Calculated properties

According to HSE06 on r2SCAN+rVV10 geometries, vacancy-compensated Ni-doped Pca2₁ HfO$_2$, Ni on 6.25% of cation sites and vacancies on 3.12% of O sites (zero stress, single Hf$_{30}$Ni$_2$O$_{62}$ SQS, homogeneous polarization switching via the tetragonal phase) (remark: not checked against measurements; the tetragonal structure is distorted) has a polarization switching barrier of 58.0 meV per formula unit.
At the HSE06 on r2SCAN+rVV10 geometries level, Y- and Nb-codoped o-ZrO$_2$ (Pca2₁), Y at 3.12% and Nb at 3.12% of the cation sublattice (unstressed, a single quasi-random Zr$_{30}$YNbO$_{64}$ supercell, uniform P reversal in which polar and spacer layers trade places) (remark: not checked against measurements; the band's highest image may be no saddle; may be too low, as this method's own top may lie elsewhere; another path to the same state is lower) shows a polarization switching barrier of 37.5 meV per formula unit.